Simulation summary

r²SCAN+rVV10 run on NbTaCuS4 (P3m1, No. 156) finished: ΔH_f = -1.09 eV per atom
r²SCAN run on Mn5Si0.75Ge2.25 (P63/mcm), random alloy finished: ΔH_f = -0.23 eV per atom
r²SCAN run on Rh0.746Au0.254 (Fm-3m, No. 225), random solid solution finished: ΔH_f = 0.14 eV per atom
r²SCAN run on orthorhombic CaGe2O5 finished: ΔH_f = -2.29 eV per atom
r²SCAN run on V5Ga2C3 (R-3m) finished: ΔH_f = -0.60 eV per atom
r²SCAN run on Cu2Ti0.75La0.25In (Fm-3m, No. 225), random solid solution finished: ΔH_f = -0.15 eV per atom
r²SCAN+rVV10 run on Cu0.35Ag0.65GaTe2 (I-42d), random alloy finished: ΔH_f = -0.30 eV per atom
r²SCAN+rVV10 run on GeO0.062Se1.938 (I-42d, No. 122), random solid solution finished: ΔH_f = -0.34 eV per atom
r²SCAN+rVV10 run on hexagonal GeSb4Te7 (P-3m1) finished: ΔH_f = -0.12 eV per atom; vs experiment: formation enthalpy -135.32 kJ/mol (layered tetradymite-like, 298 K, silver-saturated, extrapolated from 455-505 K, EMF of galvanic cells)
r²SCAN run on ZrSc2N2 (Immm, No. 71) finished: ΔH_f = -1.68 eV per atom
r²SCAN run on Nb2CP MAX phase finished: ΔH_f = -0.89 eV per atom
r²SCAN+U run on CrScSr3O6 (R-3c, No. 167) finished: ΔH_f = -3.19 eV per atom
r²SCAN+rVV10 run on C18H20Cu2I2N2O4S2 (P-1, No. 2) finished: ΔH_f = -0.24 eV per atom
r²SCAN+U run on YP0.5Cr0.5O4 (I4_122, No. 98), random solid solution finished: ΔH_f = -3.09 eV per atom
r²SCAN run on MgBe2S3 (Cc) finished: ΔH_f = -1.31 eV per atom
r²SCAN+rVV10 run on Ti0.067Hg0.933Se (F-43m, No. 216), random solid solution finished: ΔH_f = -0.28 eV per atom
r²SCAN run on Ho0.5Gd1.5Ti2O7 (Fd-3m, No. 227), random solid solution (remark: The cell didn't keep the structure that is given, since the atoms of one kind of site moved 0.09 Å together, so its values are those of a distorted form) finished: ΔH_f = -3.61 eV per atom
r²SCAN+rVV10 run on PdBr (R-3m, No. 166) finished: ΔH_f = -0.27 eV per atom
r²SCAN+rVV10 run on 1T-niobium(IV) selenide finished: ΔH_f = -0.96 eV per atom
r²SCAN run on BaMo0.75W0.25O4 (I41/a), random alloy finished: ΔH_f = -2.79 eV per atom
r²SCAN+U run on LaTi0.25Ga0.75O3 (Pnma), random alloy finished: ΔH_f = -3.18 eV per atom
r²SCAN run on RhIn0.767Al0.233 (Pm-3m, No. 221), random solid solution finished: ΔH_f = -0.63 eV per atom
r²SCAN run on RhIn0.5Al0.5 (Pm-3m, No. 221), random solid solution finished: ΔH_f = -0.78 eV per atom
r²SCAN run on Ti4SiN3 (P6_3/mmc, No. 194) finished: ΔH_f = -1.62 eV per atom